Computed values

Within r²SCAN, a neutral K-on-Rb antisite in RbKCd2As2 (P-3m1) (24-atom cell) is found to have an avg. 1NN radial relaxation around the defect (+ outward, − inward) of -0.026 Å and a maximum host-atom displacement of 0.039 Å.
A neutral Tl-on-Fr antisite in cubic Fr2NaTlCl6 (Fm-3m, cubic) (40-atom supercell) was studied in r²SCAN, where its avg. 1NN radial relaxation around the defect (+ outward, − inward) equals -0.061 Å and its maximum host-atom displacement equals 0.062 Å.
The neutral Sn vacancy in monoclinic Ag2SnSbTe4 (P2/m, monoclinic) (32-atom supercell) was studied in r²SCAN, where its avg. 1NN radial relaxation around the defect (+ outward, − inward) equals 0.081 Å and its maximum host-atom displacement equals 0.185 Å.
Within r2SCAN+rVV10, the neutral Sn vacancy in monoclinic PdSnSe3 (C2/m, monoclinic) (30-atom supercell) is found to have an avg. 1NN radial relaxation around the defect (+ outward, − inward) of -0.579 Å and a maximum host-atom displacement of 1.176 Å.
Within r²SCAN, a neutral Y-on-Al antisite in hexagonal Y3MnAl3Ge2 (P-62m, hexagonal) (27-atom supercell) (remark: not the ground state) is found to have an avg. 1NN radial relaxation around the defect (+ outward, − inward) of 0.102 Å and a maximum host-atom displacement of 0.151 Å.
A neutral Cu-on-Mg antisite (12-fold site) in tetragonal Mg2ScCu (P4mm, tetragonal) (32-atom supercell) was studied in r²SCAN, where its avg. 1NN radial relaxation around the defect (+ outward, − inward) equals -0.076 Å and its maximum host-atom displacement equals 0.129 Å.
Within r²SCAN, a neutral Ti-on-Si antisite (site 1 of 2) in triclinic Ti2Nb8Ge3Si3 (P1, triclinic) (32-atom supercell) is found to have an avg. 1NN radial relaxation around the defect (+ outward, − inward) of 0.045 Å and a maximum host-atom displacement of 0.116 Å.
A neutral In-on-Rh antisite in monoclinic InRhF6 (C2/m, monoclinic) (32-atom supercell) was studied in r2SCAN+D3(BJ), where its avg. 1NN radial relaxation around the defect (+ outward, − inward) equals 0.092 Å and its maximum host-atom displacement equals 0.111 Å.
Within r²SCAN, a neutral Pd-on-Mg antisite (8-fold site) in tetragonal Mg3ZrPd4 (P4/mmm, tetragonal) (32-atom supercell) is found to have an avg. 1NN radial relaxation around the defect (+ outward, − inward) of 0.032 Å and a maximum host-atom displacement of 0.074 Å.
Within r²SCAN, a neutral In-on-Au antisite in tetragonal NiAuIn4 (P4/mmm, tetragonal) (24-atom supercell) is found to have an avg. 1NN radial relaxation around the defect (+ outward, − inward) of 0.097 Å and a maximum host-atom displacement of 0.098 Å.
Within r²SCAN, a neutral Rh-on-S antisite in tetragonal PdRh2S4 (I4_1/amd, tetragonal) (28-atom supercell) is found to have an avg. 1NN radial relaxation around the defect (+ outward, − inward) of 0.121 Å and a maximum host-atom displacement of 0.290 Å.
The neutral As vacancy (site 2 of 6) in trigonal Ga4PAs3 (P3m1, trigonal) (48-atom supercell) was studied in r²SCAN, where its avg. 1NN radial relaxation around the defect (+ outward, − inward) equals -0.267 Å and its maximum host-atom displacement equals 0.289 Å.
The neutral Ge vacancy in tetragonal HfCuGeSi (P4/nmm, tetragonal) (32-atom supercell) was studied in r²SCAN, where its avg. 1NN radial relaxation around the defect (+ outward, − inward) equals -0.021 Å and its maximum host-atom displacement equals 0.103 Å.
The neutral Ga vacancy in tetragonal Zr4Ru5Ga (P4/mmm, tetragonal) (40-atom supercell) was studied in r²SCAN, where its avg. 1NN radial relaxation around the defect (+ outward, − inward) equals -0.010 Å and its maximum host-atom displacement equals 0.107 Å.
Within r²SCAN, a neutral Si-on-Sn antisite (next to 2 Ge and 2 Si) in monoclinic Si5Ge3Sn2 (Cm, monoclinic) (30-atom supercell) is found to have an avg. 1NN radial relaxation around the defect (+ outward, − inward) of -0.177 Å and a maximum host-atom displacement of 0.184 Å.
The neutral Y vacancy in tetragonal Y2PdGe2 (P4/mbm, tetragonal) (30-atom supercell) was studied in r²SCAN, where its avg. 1NN radial relaxation around the defect (+ outward, − inward) equals -0.018 Å and its maximum host-atom displacement equals 0.140 Å.
The neutral N vacancy (next to 1 B) in orthorhombic Ga2BN3 (Imm2, orthorhombic) (30-atom supercell) was studied in r²SCAN (remark: doubtful: the result may have an error that comes from the set-up or the analysis), where its avg. 1NN radial relaxation around the defect (+ outward, − inward) equals 0.421 Å.
A neutral Pd-on-Nb antisite (8-fold site) in tetragonal Ta5Nb4Pd (P4/mmm, tetragonal) (40-atom supercell) was studied in r²SCAN, where its avg. 1NN radial relaxation around the defect (+ outward, − inward) equals 0.004 Å and its maximum host-atom displacement equals 0.032 Å.
A neutral Hg-on-Cd antisite (site 1 of 2) in Cd3HgSe4 (Pmc21) (32-atom cell) was studied in HSE06, where its avg. 1NN radial relaxation around the defect (+ outward, − inward) equals 0.012 Å and its maximum host-atom displacement equals 0.014 Å.
Within r²SCAN, the neutral S vacancy in hexagonal MgSc4C2S (P-6m2, hexagonal) (32-atom supercell) is found to have an avg. 1NN radial relaxation around the defect (+ outward, − inward) of 0.011 Å and a maximum host-atom displacement of 0.025 Å.
A neutral Ta-on-W antisite (14-fold site) in monoclinic Ta2W3Mo2 (C2/m, monoclinic) (28-atom supercell) was studied in r²SCAN, where its avg. 1NN radial relaxation around the defect (+ outward, − inward) equals 0.010 Å and its maximum host-atom displacement equals 0.032 Å.
A neutral Ta vacancy in TiTaCo2 (P4/mmm) (32-atom cell) was studied in r²SCAN, where its avg. 1NN radial relaxation around the defect (+ outward, − inward) equals -0.054 Å and its maximum host-atom displacement equals 0.210 Å.
A neutral Cd-on-Pb antisite in trigonal Pb2CdS3 (P-3m1, trigonal) (24-atom supercell) was studied in r²SCAN, where its avg. 1NN radial relaxation around the defect (+ outward, − inward) equals -0.131 Å and its maximum host-atom displacement equals 0.132 Å.
Within r²SCAN, a neutral In vacancy in Ca9In4N (P-1) (28-atom cell) is found to have an avg. 1NN radial relaxation around the defect (+ outward, − inward) of 0.045 Å and a maximum host-atom displacement of 0.164 Å.
Within PBEsol, the neutral Ni vacancy (12-fold site) in tetragonal TiNi12 (I4/mmm, tetragonal) (26-atom supercell) is found to have an avg. 1NN radial relaxation around the defect (+ outward, − inward) of -0.062 Å and a maximum host-atom displacement of 0.357 Å.
The neutral In vacancy in orthorhombic CuInCrS4 (Imma, orthorhombic) (28-atom supercell) was studied in PBEsol, where its avg. 1NN radial relaxation around the defect (+ outward, − inward) equals -0.065 Å and its maximum host-atom displacement equals 0.167 Å.
The neutral Ga vacancy (site 1 of 3) in tetragonal Ga2AlN3 (P-4m2, tetragonal) (48-atom supercell) was studied in r²SCAN (remark: doubtful: the cell, or its vacuum, may be too small for this result), where its avg. 1NN radial relaxation around the defect (+ outward, − inward) equals 0.481 Å and its maximum host-atom displacement equals 0.810 Å.
Within r²SCAN, the neutral C vacancy (site 2 of 2) in tetragonal Si5C3 (I-42m, tetragonal) (40-atom supercell) is found to have an avg. 1NN radial relaxation around the defect (+ outward, − inward) of 0.035 Å and a maximum host-atom displacement of 0.370 Å.
A neutral Pt-on-Y antisite in trigonal SrYPt2P2 (P-3m1, trigonal) (24-atom supercell) was studied in r²SCAN, where its avg. 1NN radial relaxation around the defect (+ outward, − inward) equals -0.050 Å and its maximum host-atom displacement equals 0.168 Å.
The neutral Pt vacancy (next to 10 Pt and 2 Sb) in tetragonal Pt8Sb (I4/mmm, tetragonal) (27-atom supercell) was studied in r²SCAN, where its avg. 1NN radial relaxation around the defect (+ outward, − inward) equals -0.065 Å and its maximum host-atom displacement equals 0.115 Å.
The neutral Cu vacancy in monoclinic CuGaW2O8 (C2/c, monoclinic) (48-atom supercell) was studied in r²SCAN, where its avg. 1NN radial relaxation around the defect (+ outward, − inward) equals 0.067 Å and its maximum host-atom displacement equals 0.100 Å.
Within r²SCAN, a neutral vanadium-on-In antisite (site 1 of 2) in triclinic ZnIn2VO6 (P1, triclinic) (30-atom supercell) is found to have an avg. 1NN radial relaxation around the defect (+ outward, − inward) of -0.129 Å and a maximum host-atom displacement of 0.185 Å.